{"formula": "SnScCuTe₃", "sg": "P2₁/m", "xc": "r2SCAN+rVV10", "electron occupation of the 5p subshell per tin atom": 1.8, "electron occupation of the 5s subshell per tellurium atom": 1.8, "barycentre of the filled part of the Te 5s band referenced to the valence band edge E_v [eV]": -11.40, "electron occupation of the 5p subshell per tellurium atom": 4.6, "barycentre of the filled part of the Te 5p band referenced to the valence band edge E_v [eV]": -2.86}